Calculated properties

With SevenNet-0 (machine-learned potential), we obtain for monoclinic LuAg$_{5}$ (C2/m) a lowest optical phonon at the zone centre (negative if imaginary) of 65.67 cm⁻¹.
With LDA, we obtain for trigonal LiHf$_{2}$Cl$_{6}$ (P$\bar{3}$1m) a lowest optical phonon at the zone centre (negative if imaginary) of -87.73 cm⁻¹.
With SevenNet-0 (machine-learned potential), we obtain for tetragonal Ba$_{2}$RuCdN (P4/mmm) a lowest optical phonon at the zone centre (negative if imaginary) of 19.49 cm⁻¹.
With GGA-PBEsol, we obtain for hexagonal VNi$_{7}$ (P$\bar{6}$m2) a lowest optical phonon at the zone centre (negative if imaginary) of 99.14 cm⁻¹.